{"formula": "crystalline InGaZnO4 (R3m) containing 4.9×10²⁰ cm⁻³ of substitutional Sn on 4% of the In positions", "case": "crystal with Ga and Zn in separate layers, periodic array of neutral dopants, at the undoped r2SCAN lattice, site symmetry 3m", "xc": "r2SCAN", "remark": "not checked against measurements", "mean radius R1 of the first coordination shell of Sn [Å]": 2.100, "shortest Sn nearest-neighbor distance [Å]": 2.097, "longest first-neighbour distance around the tin atom [Å]": 2.103, "off-centre displacement of tin [Å]": 0.01, "average first-nearest-neighbor (1NN) distance at the host site prior to substitution [Å]": 2.188}
{"formula": "4H-SiC (P63mc) with Sn on 1.56% of the Si sites (7.6×10²⁰ cm⁻³)", "case": "periodic array of neutral dopants, site beside 4 C (hexagonal), at the undoped r2SCAN lattice, site symmetry 3m", "xc": "r2SCAN", "remark": "not checked against measurements; another form is close in energy, and other methods may prefer it", "mean radius R1 of the first coordination shell of Sn [Å]": 2.088, "shortest Sn nearest-neighbor distance [Å]": 2.086, "longest first-neighbour distance around the tin atom [Å]": 2.093, "off-centre displacement of tin [Å]": 0.01, "average first-nearest-neighbor (1NN) distance at the host site prior to substitution [Å]": 1.888, "average linear lattice strain if the cell were allowed to relax [%]": 0.247}
{"formula": "4H-SiC (P63mc) with Sn on 2.78% of the C sites (1.3×10²¹ cm⁻³)", "case": "periodic array of neutral dopants, site beside 4 Si (hexagonal), at the undoped r2SCAN lattice, site symmetry 3m", "xc": "r2SCAN", "remark": "not checked against measurements; another form is close in energy, and other methods may prefer it", "mean radius R1 of the first coordination shell of Sn [Å]": 2.264, "shortest Sn nearest-neighbor distance [Å]": 2.258, "longest first-neighbour distance around the tin atom [Å]": 2.280, "off-centre displacement of tin [Å]": 0.02, "average first-nearest-neighbor (1NN) distance at the host site prior to substitution [Å]": 1.886, "average linear lattice strain if the cell were allowed to relax [%]": 1.091}
{"formula": "Fd-3m Si_(1−x)Sn_x with x = 1.56% (7.7×10²⁰ substitutional Sn atoms per cm³)", "case": "periodic array of neutral dopants, at the undoped r2SCAN lattice, site symmetry -43m", "xc": "r2SCAN", "remark": "not checked against measurements", "mean radius R1 of the first coordination shell of Sn [Å]": 2.525, "off-centre displacement of tin [Å]": 0.00, "average first-nearest-neighbor (1NN) distance at the host site prior to substitution [Å]": 2.357}
{"formula": "bulk SiGe (F-43m) in which Sn substitutes for 6.25% of the Si (N_Sn = 1.5×10²¹ cm⁻³)", "case": "ordered alloy, periodic array of neutral dopants, at the undoped r2SCAN lattice, site symmetry -43m", "xc": "r2SCAN", "remark": "not checked against measurements", "mean radius R1 of the first coordination shell of Sn [Å]": 2.568, "off-centre displacement of tin [Å]": 0.00, "average first-nearest-neighbor (1NN) distance at the host site prior to substitution [Å]": 2.402}
{"formula": "Si3Ge (P-4m2) with Sn on 1.56% of the Ge sites (1.9×10²⁰ cm⁻³)", "case": "ordered alloy, periodic array of neutral dopants, at the undoped r2SCAN lattice, site symmetry -42m", "xc": "r2SCAN", "remark": "not checked against measurements", "mean radius R1 of the first coordination shell of Sn [Å]": 2.534, "off-centre displacement of tin [Å]": 0.00, "average first-nearest-neighbor (1NN) distance at the host site prior to substitution [Å]": 2.396}
{"formula": "Sn-doped ZnO (P63mc, 2.78% of Zn sites substituted, 1.2×10²¹ cm⁻³)", "case": "periodic array of neutral dopants, at the undoped r2SCAN lattice, site symmetry 3m", "xc": "r2SCAN", "remark": "not checked against measurements", "mean radius R1 of the first coordination shell of Sn [Å]": 2.149, "shortest Sn nearest-neighbor distance [Å]": 2.125, "longest first-neighbour distance around the tin atom [Å]": 2.220, "off-centre displacement of tin [Å]": 0.10, "average first-nearest-neighbor (1NN) distance at the host site prior to substitution [Å]": 1.973}